ordered Ba$_{0.5}$Sr$_{0.5}$NbO$_{3}$ in Fm$\bar{3}$m, cubic | AM05 | softest optical mode frequency at q = 0 (negative if unstable): 91.71 cm-1
Ge1 In2 in C2/m, monoclinic | DFT-PBEsol | softest optical mode frequency at q = 0 (negative if unstable): 34.67 cm-1
Cd1 Li2 S2 Se1 Si1 Te1 in P1, triclinic | hybrid DFT (HSE06) | calculated energy band gap: 2.62 eV
alpha-magnesium sesquicarbide, -1.2% biaxial strain in the (001) plane | r²SCAN+rVV10 | cell volume per atom: 12.2 Å³/atom
Sc1 Ta3 in P6$_{3}$/mmc, hexagonal | BEEF-vdW | cell volume per atom: 19.8 Å³/atom
TiMnRhSn in F-43m | SCAN | formation energy from the elements: -0.53 eV atom⁻¹
Cu3Au-type Pt$_{3}$Cd | AM05 (remark: doubtful: differences from other cells or methods may come from unequal k-meshes, smearings or other settings) | softest optical mode frequency at q = 0 (negative if unstable): 118.2 cm-1
Fe4 Ru1 Ta1 in F$\bar{4}$3m, cubic | MACE-MPA-0 (machine-learned potential) (remark: without LO-TO splitting) | ω$_{max}$(Γ): 279 cm-1
Ga1 K1 S3 in Cmc2$_{1}$, orthorhombic | BEEF-vdW | calculated minimum vertical band gap: 1.177 eV
ordered Mg$_{0.2}$Hg$_{0.8}$Se$_{0.8}$Te$_{0.2}$ in I$\bar{4}$m2, tetragonal | HISS | conduction-band effective mass: 0.06 m_0
Ag1 Al4 in I4/mmm, tetragonal | DFT-PBEsol (remark: without LO-TO splitting) | ω$_{max}$(Γ): 308 cm-1
Cs3Au2Br in Immm, at 2 GPa | r²SCANh | cell volume per atom: 42.4 Å³/atom